Ti2TaGe2C2 (space group P-3m1) by DFT-r2SCAN => magnetic moment per atom 0.00 μB per atom
MgWN2 (space group P21/m) by DFT-HSE06 => magnetic moment per atom 0.00 μB per atom
strontium nitride bromide (space group R-3m) by DFT-r2SCAN => magnetic moment per atom 0.00 μB per atom
Na2Os4P2Si2Th (space group I4/mmm) by DFT-r2SCAN => magnetic moment per atom 0.00 μB per atom